DFT results

Compound	Space group	Functional	Cell volume per atom [Å³/atom]
HfTi2CN2	I4mm	DFT-PBE	10.6